First-principles data

adsorbate-free Si(001)-(2x1), band of the Si-H stretch of SiH bonded to three Si (one mode per cell) at the reacting site after the step SiH3CH3(g) → SiH2CH3* + H* (at the two atoms of one dimer (bare Si and bare Si)), in-plane cell area of 2.4 nm² by DFT (PBEsol) (remark: the product may have lower forms) => harmonic frequency 2083 cm^-1
gas-phase dissociative electron attachment e⁻ + Ta(NtBu)(OH) → Ta(NtBu) + OH⁻ by PBE0-D3(BJ)//ωB97X-D3(BJ) (remark: not checked against measurements) => thermochemical threshold at 0 K 3.52 eV